{"compound": "amorphous InGaZnO4 of low density (5.53 g/cm³)", "system": "O atom (bonded to 1 In, 2 Ga and 1 Zn; 3.62 Å from the defect) at interstitial H (charge +1; as a hydroxyl; nearest metals In at 2.6 Å, Ga at 2.6 Å, In at 3.0 Å, Ga at 3.0 Å and Zn at 3.5 Å)", "method": "LAK on r2SCAN geometries", "remark": "such values missed their lab check; a learned potential made the glass; includes a lasting rearrangement of the glass", "¹⁷O C_Q [MHz]": -3.22}